DFT results

PBE0-D3(BJ) run on the gas-phase reaction Li(dmap) → Li + dmap, dmap: 1-dimethylamino-2-propoxo finished: d(Li-O) to the leaving ligand in the reactant = 1.695 Å, d(Li-N) to the leaving ligand in the reactant = 2.028 Å, total Wiberg-Mayer bond order to the leaving ligand = 0.29, Bader fragment charge of the leaving ligand before dissociation = -0.90 e, De (frozen fragment geometries) = 427 kJ/mol
PBE0-D3(BJ) run on the gas-phase reaction Li(hfac) → Li + hfac, hfac: hexafluoroacetylacetonato finished: d(Li-O) to the leaving ligand in the reactant = 1.794 Å, total Wiberg-Mayer bond order to the leaving ligand = 0.25, Bader fragment charge of the leaving ligand before dissociation = -0.92 e, De (frozen fragment geometries) = 553 kJ/mol
PBE0-D3(BJ) run on gas-phase reaction Li(OEt) → Li + OEt finished: d(Li-O) to the leaving ligand in the reactant = 1.583 Å, total Wiberg-Mayer bond order to the leaving ligand = 0.26, relaxed force constant of the bond that breaks = 260 N/m, Bader fragment charge of the leaving ligand before dissociation = -0.91 e, De (frozen fragment geometries) = 360 kJ/mol